Simulation summary

## NiZn2Ga [P63/mmc]
r2SCAN results
formation energy from the elements: -0.23 eV atom⁻¹

## Mg₂SbAs₃ [#36]
PET-OMat-S+D3(BJ) (machine-learned potential) results
formation energy from the elements: -0.15 eV atom⁻¹

## AgAuIn₂Te₄ [#82]
HSE06 results
remark: doubtful: it includes the strain energy of another functional's geometry
formation energy from the elements: -0.37 eV atom⁻¹

## HfGeSe₄ [#88]
LDA results
remark: doubtful: it includes the strain energy of another functional's geometry
formation energy from the elements: -0.63 eV atom⁻¹

## TaNbCo4 [P-3m1], P-3m1 order with 62% unlike pairs
PBEsol results
formation energy from the elements: -0.23 eV atom⁻¹

## ZrSiS₄ [#88]
HSE06 results
formation energy from the elements: -1.02 eV atom⁻¹

## Ba₃Nb₂TiO₉ [#164]
HSE06 results
remark: doubtful: it includes the strain energy of another functional's geometry
formation energy from the elements: -3.08 eV atom⁻¹

## Ta2MnS2Se4 [P3m1], spins ferromagnetic
rev-vdW-DF2 results
formation energy from the elements: -0.68 eV atom⁻¹

## Rh₃Ni₃Cu₂Al₈ [#123]
WC results
remark: doubtful: it includes the strain energy of another functional's geometry
formation energy from the elements: -0.69 eV atom⁻¹

## Hf4Pd2AgAu5 [I4mm], I4mm order with 40% unlike pairs
PBEsol results
formation energy from the elements: -0.68 eV atom⁻¹

## MgNi₅ [#65]
SevenNet-0 (machine-learned potential) results
formation energy from the elements: -0.04 eV atom⁻¹

## TiBi2Sb [Cmc21]
HSE06 results
formation energy from the elements: -0.10 eV atom⁻¹

## Sc₂MnCuSn₄ [#38]
LDA results
remark: doubtful: it includes the strain energy of another functional's geometry
formation energy from the elements: -0.27 eV atom⁻¹

## CrIrTe [#63]
rVV10 results
formation energy from the elements: -0.18 eV atom⁻¹

## NaInAs [#12]
TM results
remark: doubtful: it includes the strain energy of another functional's geometry
formation energy from the elements: -0.33 eV atom⁻¹

## Zn₄NiCuGa₂ [#123]
PBEsol results
formation energy from the elements: -0.03 eV atom⁻¹